Calculated properties

When the band of the bend of CH bonded to two C and O (mixed with the umbrella of CH3 bonded to C; 3 modes per cell) at the reacting site after the step O-SiMe3* + [AlMe2(OiPr)]2 → O-Al2Me3(OiPr)2* + SiMe4 (earlier: SiMe3(NMe2) binds at O-H and loses NMe2 as HNMe2) on hydroxylated (101) face of α-cristobalite SiO$_{2}$ with 4.9 OH nm⁻² present as single silanols (1.6 nm² supercell) is calculated with r2SCAN+rVV10 (remark: the product may have lower forms), the contribution of the assigned motion to the band is 68 %.